Computed values

At the r²SCAN on r²SCAN+rVV10 geometries level, an N atom (bonded to 2 C and Ti, and to Zr of the surface; N-C 1.47 Å, N-Ti 2.00 Å, N-surface Zr 2.44 Å) of intact adsorbed Ti(NMe2)4 on (-111)-oriented monoclinic ZrO2 after surface hydroxylation (4.5 × 10¹⁴ OH/cm² in bridging sites) (θ = 0.75 nm⁻²) (remark: a bond of the surface opens) shows a N Bader charge (ground state) of -1.26 e, a net Bader charge of the core-ionized nitrogen atom, core-hole charge included of -1.20 e and an adsorbate Bader electron gain in the core-hole state (overstates charge transfer) of 0.19.